cadmium diarsenide (CdAs2) (No. 98) (uniaxially strained by -1.5% along [110]) was studied in HSE06 hybrid DFT, where its avg. transverse strain εT equals 0.275 %.

ScGaAl2N4 (P-42m) (-1.5% uniaxial strain along [001]) was studied in r2SCAN meta-GGA, where its avg. transverse strain εT equals 0.583 %.

Within r2SCAN meta-GGA, In3Al2N2P3 (No. 160) (uniaxially strained by +1.2% along [1-100]) is found to have an avg. transverse strain εT of -0.342 %.

Within r2SCAN meta-GGA, Al4PAs2Sb (No. 111) (uniaxially strained by -1.2% along [110]) is found to have an avg. transverse strain εT of 0.291 %.

Within GGA-PBEsol, In3SbSe2 (No. 139) (uniaxially strained by +1.6% along [110]) is found to have an avg. transverse strain εT of -0.328 %.

stannite copper zinc germanium sulfide (uniaxially strained by +2.4% along [001]) was studied in HSE06 hybrid DFT, where its avg. transverse strain εT equals -0.837 %.

Within r2SCAN meta-GGA, Nb2MoCo (No. 123) (uniaxially strained by +2.4% along [001]) is found to have an avg. transverse strain εT of -0.619 %.

V3Mo2 (No. 166) (uniaxially strained by -1.5% along [0001]) was studied in r2SCAN meta-GGA, where its avg. transverse strain εT equals 0.605 %.